Calculations on Ni2GeO4 (Fd-3m) with r²SCAN yield an atomic volume of 9.9 Å^3/atom.